First-principles data

## AlH3I adsorbed on Al-terminated Al3Ti(110)
rev-vdW-DF2 results
remark: some starts fell apart, so it may be short-lived
nearest-neighbor distance from adsorbate Al to surface Al: 2.57 Å
shortest Al–Ti bond length between adsorbate and surface: 2.69 Å
shortest H–Al bond length between adsorbate and surface: 1.79 Å
shortest H–Ti bond length between adsorbate and surface: 1.86 Å
r_max(Al–H), adsorbate-internal bonds: 1.95 Å
intra-adsorbate Al–I bond length: 2.57 Å

## C40 Si₂Ta (P6₂22), DFT-r2SCAN optimised crystal structure
r2SCAN + Boltzmann transport with a constant relaxation time results
remark: this method missed its lab check on Hall coefficients for a constant mean free path; the mean Hall coefficient's sign depends on the scattering that is assumed
ordinary Hall coefficient for B ∥ a and ωcτ ≪ 1 at 295 K (RH < 0 for electrons): -1.79 ×10⁻¹⁰ m³/C
ordinary weak-field Hall coefficient at 295 K with the field along the c axis (negative for electron-like carriers): 3.79 ×10⁻¹⁰ m³/C
ordinary ⟨RH⟩ (295 K, B → 0, orientation average): 0.069 ×10⁻¹⁰ m³/C